We ran r2SCAN meta-GGA on a (100)-oriented Ge1 O8 Sr6 surface (No. 225) (terminated by Sr2GeO4 over O, from the bulk band edges) and found that its CBM depth below vacuum is 2.02 eV.
We ran r2SCAN meta-GGA on the (11-2) surface of TaVO5 (P21/c) (ending in 2 O over half a plane of O and 2 V, from the bulk band edges) and found that its CBM depth below vacuum is 6.86 eV.
When a (001)-oriented Gd1 S3 Sc1 surface (No. 62) (terminated by 2 S over S, from the bulk band edges) is calculated with r2SCAN meta-GGA, the CBM depth below vacuum is 3.86 eV.
When a (110)-oriented cubic RuSe2 surface (terminated by Se over Ru2Se2, from the bulk band edges) is calculated with HSE06 hybrid DFT, the CBM depth below vacuum is 4.56 eV.
We ran r²SCAN+rVV10 on a (001)-oriented Cd1 Se1 Te1 Zn1 surface (No. 9) (terminated by Cd (out of CdZn) over TeSe, from the bulk band edges) and found that its CBM depth below vacuum is 3.99 eV.
We ran HSE06 hybrid DFT on a (100)-oriented Ca2 S5 Sb2 surface (No. 14) (terminated by S over Ca, from the bulk band edges) and found that its CBM depth below vacuum is 2.84 eV.
We ran HSE06 hybrid DFT on a (100)-oriented Ag2 Cd1 Se2 Si1 Te2 surface (No. 5) (terminated by half a plane of Ag over Te, from the bulk band edges) and found that its CBM depth below vacuum is 3.92 eV.
We ran HSE06 hybrid DFT on the (010) surface of CuMn(PO4)2 (P21/m) (ending in O over O, CuMnP2O4 and 2 O, from the bulk band edges) and found that its CBM depth below vacuum is 7.06 eV.